Formula  Symmetry  Case  Method  Remark  Result
reduced-density amorphous InGaZnO$_{4}$ (ρ = 5.53 g cm⁻³)  -  O atom (bonded to 1 In, 1 Ga and 1 Zn; to 1 In, 1 Ga and 2 Zn without the defect; 2.54 Å from the defect) at an O vacancy holding one H (charge +1; as H on metal; the missing O was bonded to 2 In and 1 Ga; nearest metals In at 2.0 Å, In at 2.2 Å, Ga at 2.9 Å, Ga at 3.1 Å and Zn at 3.2 Å)  r2SCAN  not checked against measurements; a learned potential made the glass; without the cell's charged background, about 0.2 eV higher per unit of positive charge; with the core hole its sign may differ  initial-state contribution to the O 1s binding energy shift from the average over O atoms in the defect-free film 0.15 eV; initial-state oxygen 1s core-electron binding energy minus that of the same atom without the defect -0.04 eV
amorphous In-Ga-Zn oxide (In:Ga:Zn = 3:2:1)  -  In atom (bonded to 5 O; 2.75 Å from the defect) at interstitial H (charge -1; as a hydroxyl; nearest metals Ga at 2.4 Å, Zn at 2.6 Å, In at 2.7 Å, Ga at 2.8 Å and In at 2.9 Å)  r2SCAN  not checked against measurements; a learned potential made the glass; it may ionize in a larger cell; metals trap two of the electrons, and in HSE06 such forms are almost never as stable as charge +1; without the cell's charged background, about 0.2 eV higher per unit of positive charge; with the core hole its sign may differ  initial-state contribution to the In 1s binding energy shift from the average over In atoms in the defect-free film 0.43 eV; initial-state indium 1s core-electron binding energy minus that of the same atom without the defect 0.24 eV
In-Ga-Zn oxide (amorphous, 3:1:2 metal atomic ratio)  -  In atom (bonded to 6 O at 2.04 to 2.29 Å), defect-free quenched configuration #7  LAK on r2SCAN geometries  such values missed their lab check, which had only other elements; a learned potential made the glass  QCC C_Q for In-115 -267 MHz
monoclinic hafnia  P2$_{1}$/c  Hf vacancy, defects of charge -4 at 1×10²⁰ cm⁻³, no scattering by free electrons or holes, mean over crystal directions  HSE06 (partly with r2SCAN force constants) + T-matrix and Boltzmann transport  the same calculation in r2SCAN missed its lab check on dopants that give free carriers; the defect's scattering is probably a little low; the change in the bonds probably reaches beyond the atoms calculated; the host's anharmonic force constants fit less well than usual; a lower structure may have been missed; this charge state may not be the stable one  lattice contribution to the thermal conductivity at 200 K 11.3 W/m·K; lattice contribution to the thermal conductivity at 400 K 6.89 W/m·K; lattice contribution to the thermal conductivity at 600 K 5.13 W/m·K
O$_{3}$ adsorbed on freestanding monolayer h-BN  -  coverage 0.74 × 10¹⁴ cm⁻², molecular state  r2SCAN+rVV10  -  surface deformation energy 0.00 eV; molecular deformation energy on adsorption 0.00 eV; interaction energy of adsorbate and substrate frozen in their adsorbed geometries -0.26 eV; nonlocal dispersion component of E$_{ads}$ -0.13 eV; adsorption-induced change in zero-point energy 0.02 eV; highest harmonic vibrational frequency of the adsorbate 1191 1/cm
hydroxylated anatase TiO$_{2}$(001) surface (4.7 terminal OH/nm²)  -  O atom (in C6H15O3Ti; bonded to H and Ti; accepting an H bond from O, donating an H bond to O) of the adsorbed product of the step O-Ti(OiPr)3* + H2O → O-Ti(OH)(OiPr)2* + iPrOH (earlier: Ti(OiPr)4 binds at O-H and loses OiPr as iPrOH), surface coverage 0.78 nm⁻²  HSE06 ΔSCF on r2SCAN+rVV10 geometries  its lab check passed, but had no case like this; the real surface's full reconstruction is left out; the product may have lower forms  O 1s core ionization energy (relative to the vacuum level of the surface with no adsorbate, calibrated using one experimental peak) 536.82 eV; XPS chemical shift of O 1s from the substrate component 1.06 eV
slab model of the orthorhombic Pca21 ZrO$_{2}$ (001) surface (free-standing, 3 cation layers)  -  P ∥ c, OH⁻(ads) on the P+ face and H⁺(ads) on the P− face, 1 of each per 27 Å² cell  HSE06 on r2SCAN+rVV10 geometries  this method missed its lab check; sensitive to the arrangement of H; the k-mesh can miss a band edge  bulk-based ionization potential (IP) of the positive polar face 7.60 eV; ionisation potential from the bulk valence band maximum at the negatively polarised face 7.88 eV
cubic RuSi (ruthenium monosilicide)  Pm-3m  V_Si–B complex, boron with 4 Ru and 1 Si in its coordination shell  r2SCAN  -  d$_{min}$(B-Ru) 2.13 Å; d$_{min}$(B-Si) 2.16 Å; off-center displacement of B from the vacancy at the nearest ideal Si site 0.87 Å
a-SiO$_{2}$ (4.1 OH/nm²)  -  reaction O-H* + HfCpCl3 → O-Hf(C5H5)Cl2* + HCl (HfCpCl3 = trichloro(cyclopentadienyl)hafnium) at a full inhibitor layer of acetic acid (bound by AcOH + OH* → C2H3O2* + H2O; 3.4 per nm²), surface cell area 1.45 nm²  rev-vdW-DF2//r2SCAN+rVV10  not checked against measurements; an unconfirmed saddle; one patch of a glass that a learned potential made; the slab has a lower form  E$_{TS}$ relative to the separated reactants 0.84 eV; activation barrier relative to the adsorbed state 1.62 eV; inhibitor-induced shift in transition-state energy (inhibited minus uninhibited surface, each at its best site) 1.16 eV
Σ77 (8-23)[11-2] symmetric tilt grain boundary in diamond-cubic Si  -  -  PBEsol  not checked against measurements  specific grain boundary energy 0.676 J/m²
gas-phase reaction CH3CHCCCH2 → CH2CHCCCH2 + H  -  -  optB88-vdW//PBE0-D3(BJ)  -  enthalpy of reaction at 298 K 320.7 kJ mol⁻¹
gaseous RuF  -  name: ruthenium monofluoride  ωB97X-D3(BJ)  -  zero point energy (ZPE) 0.034 eV; vibrational frequency (harmonic) 542 1/cm
amorphous Al2O3 with 7.2 OH per nm²  -  reaction SiH3(nBu) → SiH2(nBu)* + H* (SiH3(nBu) = butylsilane), 1.11 nm² cell  rev-vdW-DF2//r2SCAN+rVV10  r2SCAN+rVV10 missed its lab check on barriers; one patch of a glass that a learned potential made; the slab has a lower form  E$_{TS}$ relative to the separated reactants 0.27 eV
amorphous Si3N4 with 4.3 NH2 and 4.3 NH per nm², carrying the product of N-H* + MoOF4 → N-MoOF3* + HF  -  reaction MoOF3* + H2 → MoHOF2* + HF, 1.16 nm² cell  rev-vdW-DF2//r2SCAN+rVV10  not checked against measurements; an unconfirmed saddle; its edge-sharing tetrahedra may be unusually reactive; one patch of a glass that a learned potential made; the slab has a lower form  activation barrier relative to the adsorbed state 1.47 eV; E$_{TS}$ relative to the separated reactants 1.39 eV
SiHI2 adsorbed on Si-terminated PtSi(011) (axes b < a < c) precovered with 3.8 CH2CHCH2 per nm²  -  1.58 nm² cell  rev-vdW-DF2  this method missed its lab check on clean surfaces  formation energy w.r.t. HI(g) + SiH$_{4}$(g) + H$_{2}$(g) -2.17 eV; adsorption energy penalty vs. the clean surface (positive = weaker binding) 0.47 eV
antipolar orthorhombic (Pbca) ZrO2 with Sr on 6.25% of the cation sites and compensating vacancies on 3.12% of the O sites, with the dopants filling adjacent cation planes in turn, normal to the polar phase's b axis  -  stress-free, Zr30Sr2O62 cell  LDA  not checked against measurements  shortest axis of the pseudocubic unit cell 4.999 Å; intermediate axis length of the pseudocubic unit cell 5.085 Å; longest pseudocubic axis 5.229 Å
gas-phase reaction Al(CH3CH(CH3)O)(CH3)2 + B(OH)(OSiH3)2 → Al(OB(OSiH3)2)(CH3CH(CH3)O)(CH3) + CH4  -  second reactant: a molecular model of boron's hydroxyl; surface modeled: silica  ωB97M-V//ωB97X-D3(BJ)  not checked against measurements  enthalpy of the singlet transition state relative to the separated reactants at 298 K -14.2 kJ mol⁻¹
gas-phase dissociative electron attachment e⁻ + Mo(PhEt)(CO)2 → Mo(CO)2⁻ + PhEt  -  PhEt: ethylbenzene  r2SCAN-D4//ωB97X-D3(BJ)  not checked against measurements  thermochemical threshold at 0 K 1.55 eV
gaseous BMe2  -  name: dimethylboron  r2SCAN-D4//ωB97X-D3(BJ)  -  IE_ad 6.11 eV
beta-gallium(III) oxide  -  complex formed by an O interstitial and a Si-on-Ga substitution, charge 0, spin 1/2, on the Ga site with 4 O at a mean 1.84 Å, about C1 symmetry, nucleus: Ga with 6 O at 1.92 to 2.09 Å, 3.38 Å from the atom with the most spin  DD-PBE0 on HSE06 geometries  this charge is never the stable one; the isotropic part lacks core polarization  isotropic hyperfine parameter a(⁶⁹Ga) -23.2 MHz; b(⁶⁹Ga) (axial hf term, A∥ = a + 2b) 0.89 MHz
gas-phase reaction GaMe2(NHiPr) → GaMe2 + NHiPr  -  -  ωB97M-V//PBE0-D3(BJ)  not checked against measurements  ΔH$_{diss}$(298 K) of the bond 363.3 kJ mol⁻¹; reaction Gibbs free energy at 298 K and 1 bar 307 kJ mol⁻¹; reaction Gibbs free energy at 500 K and 1 bar 266 kJ mol⁻¹; reaction Gibbs free energy at 700 K and 1 bar 226 kJ mol⁻¹
the gas-phase dissociative electron attachment e⁻ + CH2FCl → CHFCl⁻ + H  -  -  r2SCAN-D4//ωB97X-D3(BJ)  not checked against measurements  thermochemical threshold at 0 K 3.01 eV
Ni ad-cluster of 4 atoms on a freestanding MoS$_{2}$ sheet one layer thick, lacking one in 16 of its top S atoms  -  lowest-energy geometry found, no chemical reaction with the support  HSE06+D3(BJ)//r2SCAN+rVV10  the same calculation in r2SCAN+rVV10 missed its lab check; each separated part has a vacancy of its own  energy gain per atom on clustering of isolated adatoms (positive if clustering is favourable) -0.72 eV; fragmentation energy, N → 2 + 2 atoms, both fragments adsorbed 0.47 eV
pseudomorphic W/Pd(111)  -  -  r2SCAN+rVV10  this method missed its lab check on wetting; the slab's magnetism may be an artefact  energy change per atom on transferring metal from its unstrained bulk to monolayer 1 (negative when it wets) 0.82 eV; energy per atom to add ML 2, referenced to strain-free bulk metal 0.35 eV; energy per atom to add ML 3, referenced to strain-free bulk metal 0.46 eV; areal energy cost of depositing the first monolayer from the bulk metal (negative if favorable) 2.01 J/m²; binding energy per atom of the first monolayer relative to free atoms (positive = bound) 7.53 eV; energy per atom to bury the first monolayer beneath the top substrate layer -0.88 eV